Computed values

Crystal; Symmetry; Case; Theory; Remark; a_iso(⁷³Ge) [MHz]; ⁷³Ge axial hyperfine parameter b (defined by A∥ = a + 2b) [MHz]
Ge; -; interstitial Mn (Mn_i), at the measured lattice, charge +1, spin 2, about C3v symmetry, nucleus: Ge with 4 Ge at 2.43 to 2.53 Å and 1 Mn at 2.88 Å, 2.88 Å from the atom with the most spin, mean of 3 alike; HSE06; the isotropic part lacks core polarization; -1.38; 0.32
rutile GeO2; P4_2/mnm; Ga–Al defect pair (Ga_Ge–Al_Ge), charge 0, spin 1, about Cs symmetry, nucleus: Ge with 6 O at 1.83 to 1.95 Å, 1.95 Å from the atom with the most spin; PBEsol on HSE06 geometries; "not a gapped ground state in this method; the isotropic part lacks core polarization"; 4.81; 0.11